Simulation summary

DFT-PBEsol run on Ni8AgCu4Sn3 (space group Pmmm), Cd substituting for Sn (site 1 of 2), 1 in 6 finished: energy of substitution = 0.9 eV
hybrid DFT (HSE06) run on Ti5TaAl2C4 (space group P-3m1), neutral V_Ta, 48-atom supercell, elemental reference states (remark: doubtful: it includes the strain energy of another functional's geometry) finished: energy of formation = 6.0 eV
PBEsol+DMFT run on Nb2FeB2 (space group P4/mbm), Pt_Fe, 1 in every 6 substituted finished: highest long-lived on-site d-electron moment in the paramagnetic (PM) phase = 1.537 μB, max. instantaneous d moment = 2.155 μB
mBEEF run on Ta2RuN3 (space group P-62m), (10-10) facet, film thickness 8.9 Å finished: computed bandgap = 0.0 eV